Computed values

According to BEEF-vdW, Ti$_3$Sc$_5$As$_8$ in Cm, #8 (remark: doubtful: it includes the strain energy of another functional's geometry) has a formation energy per atom of -1.10 eV per atom.

At the DFT (r2SCAN) level, Si$_4$CSn$_3$ in Cm, #8 shows a formation energy per atom of 0.35 eV per atom.

According to hybrid DFT (HSE06), Hf$_2$ScSi$_2$ in P4/mbm, #127 (remark: doubtful: it includes the strain energy of another functional's geometry) has a formation energy per atom of -0.80 eV per atom.

According to hybrid DFT (HSE06), Pd$_2$WHfSi$_2$ in Pmn2$_1$, #31 has a formation energy per atom of -0.67 eV per atom.